Simulation summary

* HfCrSn2 (P4/nmm, No. 129): r2SCAN meta-GGA formation energy -0.17 eV/atom